crystal; space group; functional; remark; bulk over shear modulus; longitudinal sound speed [km/s]; transverse sound speed [km/s]; mean sound speed [km/s]; Debye temperature [K]; minimum lattice thermal conductivity [W/(m K)]
MnMo3Nb4; P4/mmm; r²SCAN; metallic, and in good metals electrons carry most of the heat; 2.70; 5.54; 2.76; 3.09; 363; 0.95
BaTiF6; R-3m; r²SCAN; -; 2.18; 4.66; 2.49; 2.78; 341; 0.91
Cu2LaScSn2; P-3m1; r²SCAN; metallic, and in good metals electrons carry most of the heat; 1.63; 4.62; 2.69; 2.98; 317; 0.71
Ga2InNi; Cmcm; r²SCAN; metallic, and in good metals electrons carry most of the heat; 2.19; 4.45; 2.37; 2.65; 311; 0.80
Ge6La2Mn6Sr; I4/mmm; r²SCAN; metallic, and in good metals electrons carry most of the heat; 1.36; 4.76; 2.90; 3.20; 352; 0.80
Sc4Se3Sn; I4/mmm; r²SCAN; metallic, and in good metals electrons carry most of the heat; 1.62; 5.32; 3.10; 3.44; 367; 0.82
BaZn3; R-3m; r²SCAN; metallic, and in good metals electrons carry most of the heat; 2.42; 3.44; 1.78; 1.99; 204; 0.46
C13H14Cl2N4OZn; P2/c; r2SCAN+rVV10; -; 2.56; 3.52; 1.78; 2.00; 276; 0.85